Calculated properties

RbLiWO$_4$ (P6$_3$); AM05 (remark: doubtful); hole mass (harmonic mean over directions) 4.870 m_e
ordered MgSb$_{0.5}$As$_{1.5}$ (Cmc2$_1$), P = 0.5 GPa; HSE06; calculated band gap 1.18 eV
BaSrNH (Cm), -1% equibiaxial strain in (010); PBEsol; calculated smallest direct gap 1.846 eV
FePd$_8$ (I4/mmm); SevenNet-0 (machine-learned potential); elastic constant C44 75.46 GPa; Poisson's ratio (Hill average) 0.375; longitudinal speed of sound in a polycrystal 4.406 km/s; transverse speed of sound in a polycrystal 1.968 km/s; elastic Debye temperature 267.2 K
Ni4IrCu2 (C2/m); HSE12s; calculated band gap 0.00 eV
MnPd2 (Cmcm), on the lattice of MnFe2; r2SCAN; net magnetic moment 1.23 μB/atom
Rb$_2$SiSb$_2$ (Ibam); PBEsol; calculated smallest direct gap 0.742 eV
UAu$_2$ (Cmcm); HSE06; calculated band gap 0.00 eV
CuHg$_2$GaS$_4$ (Ama2); r2SCAN; volume 22.0 Å³/atom
CdTiSi$_2$O$_7$ (C2), constrained to the CdZrSi$_2$O$_7$ lattice; r2SCAN; median energy of the optical transitions 7.634 eV
SnTaO$_3$ (C2); r2SCANh (remark: doubtful); calculated smallest direct gap 0.446 eV
CuAsTe (Pbcn); rev-vdW-DF2 (remark: doubtful: it includes the strain energy of another functional's geometry); formation energy 0.01 eV/atom
Ba$_3$As$_2$O$_8$ (R$\bar{3}$m); WC; hole mass (harmonic mean over directions) 2.304 m_e
Pb$_3$CdSe$_4$ (I4/mmm); evGW@r2SCAN; onset of strong absorption (10 per μm) 1.903 eV; reflectance at 589 nm 49.25 %; refractive index at 589 nm 5.509; refractive index at 193 nm 1.046; extinction coefficient at 193 nm 1.571
MnPdP (Pmmn), ↑↑↓↓; HSE06 (remark: doubtful: it includes the strain energy of another functional's geometry); energy relative to the parallel start 79.40 meV per Mn atom
Ge5Si7C4 (Pm), at 15 GPa; r2SCAN; volume 14.0 Å³/atom